{"compound": "NaMgLaAg", "space_group": "F-43m", "method": "WC", "remark": "doubtful: it includes the strain energy of another functional's geometry", "E_f [eV per atom]": 0.03}
{"compound": "ZnBeIBr3", "space_group": "#1", "method": "r2SCAN+D3(BJ)", "E_f [eV per atom]": -1.14}
{"compound": "Mg4BrClI6", "space_group": "#8", "method": "PET-OMAD-S+D3(BJ) (machine-learned potential)", "E_f [eV per atom]": -1.52}
{"compound": "AlCuAg", "space_group": "#107", "method": "RPA@r2SCAN", "remark": "doubtful: it includes the strain energy of another functional's geometry", "E_f [eV per atom]": -0.09}
{"compound": "scandium orthoarsenate", "space_group": "#88", "method": "DFT-LDA", "E_f [eV per atom]": -2.60}
{"compound": "Al6P5As", "space_group": "#21", "method": "GGA-PBEsol", "E_f [eV per atom]": -0.55}
{"compound": "Ru3Zn", "space_group": "P4/mmm", "method": "MACE-MPA-0 (machine-learned potential)", "E_f [eV per atom]": 0.09}
{"compound": "Bi2CdTe2Se2", "space_group": "#5", "method": "HSE", "E_f [eV per atom]": -0.26}
{"compound": "NaK2Cl3", "space_group": "I4/mmm", "method": "GGA-PBEsol", "E_f [eV per atom]": -1.92}
{"compound": "RuCu3Al4", "space_group": "P4/mmm", "method": "r²SCAN", "E_f [eV per atom]": -0.39}
{"compound": "Mg4ZnCdO6", "space_group": "C2/m", "method": "rev-vdW-DF2", "remark": "doubtful: it includes the strain energy of another functional's geometry", "E_f [eV per atom]": -2.38}
{"compound": "K2NaIrH6", "space_group": "Fm-3m", "method": "PET-MAD-S 1.6 (machine-learned potential)", "E_f [eV per atom]": -0.44}
{"compound": "SiGe", "space_group": "#51", "method": "LAK", "E_f [eV per atom]": 0.03}
{"compound": "SnMgPAs", "space_group": "#160", "method": "DFT-LDA", "E_f [eV per atom]": -0.24}
{"compound": "Zn3MgSe4", "space_group": "#115", "method": "GGA-PBEsol", "E_f [eV per atom]": -0.80}
{"compound": "HfLi2Cs2Se4", "space_group": "#21", "method": "r2SCAN+rVV10+SOC", "remark": "doubtful: it includes the strain energy of another functional's geometry", "E_f [eV per atom]": -1.54}
{"compound": "Au3NiMg2", "space_group": "#166", "method": "HSE", "E_f [eV per atom]": -0.26}
{"compound": "AgZr3", "space_group": "#223", "method": "PET-OMAD-S (machine-learned potential)", "E_f [eV per atom]": -0.04}
{"compound": "Hg4CdSeTe4", "space_group": "#160", "method": "GAM", "E_f [eV per atom]": -0.12}
{"compound": "D022 VNi3", "space_group": "I4/mmm", "method": "GGA-PBEsol", "E_f [eV per atom]": -0.27}
{"compound": "Al2NiPtTi2", "space_group": "#187", "method": "DFT-LDA", "E_f [eV per atom]": -0.72}
{"compound": "Bi4P2Se3S", "space_group": "#8", "method": "GGA-PBEsol", "E_f [eV per atom]": -0.21}
{"compound": "Zr4O", "space_group": "#221", "method": "TM", "E_f [eV per atom]": -1.18}
{"compound": "Mg4SbAs7", "space_group": "#1", "method": "WC", "E_f [eV per atom]": -0.20}
{"compound": "K2MnCl4Br2", "space_group": "I4/mmm", "method": "rSCAN", "remark": "doubtful: it includes the strain energy of another functional's geometry", "E_f [eV per atom]": -1.60}
{"compound": "AuSi2P3", "space_group": "Imm2", "method": "MACE-MPA-0 (machine-learned potential)", "E_f [eV per atom]": -0.12}
{"compound": "PtAg3", "space_group": "#139", "method": "r²SCAN", "E_f [eV per atom]": -0.01}
{"compound": "IrTiGe", "space_group": "#194", "method": "r2SCAN+D3(BJ)+SOC", "E_f [eV per atom]": -0.74}
{"compound": "Li2NaAsBr6", "space_group": "#148", "method": "MS1", "E_f [eV per atom]": -1.21}
{"compound": "Sn5SSe3Te", "space_group": "#160", "method": "PET-OMAD-S (machine-learned potential)", "E_f [eV per atom]": -0.41}
{"compound": "Y4AsS3", "space_group": "#139", "method": "PET-MAD-S 1.6 (machine-learned potential)", "E_f [eV per atom]": -2.20}
{"compound": "Na2HOBr", "space_group": "P21/m", "method": "OFR2", "E_f [eV per atom]": -1.51}